Computed values

r2SCAN predicts that RuRhGa2 (Fm-3m) has a ρ(300 K) of 4.3 μΩ-cm. PBEsol gives MgBe2ZnSeS3 (Cm) an effective mass of electrons of 0.42 m0. SCAN+rVV10 predicts that Sc2NiAl (Pmm2) has an atomic volume of 17.5 A^3/atom. PBEsol gives YAlIn2F8 (P-1) a hole conductivity effective mass (directional harmonic mean) of 1.103 m0, a polycrystalline shear modulus in the Voigt-Reuss-Hill approximation of 17.26 GPa, a modulus of elasticity (Hill average) of 41.77 GPa, a maximum phonon frequency at Γ (simulation cell) of 581.5 cm-1, a Voigt-Reuss-Hill Poisson ratio ν_VRH of 0.210 and a longitudinal wave velocity of the polycrystalline aggregate of 3.278 km/s.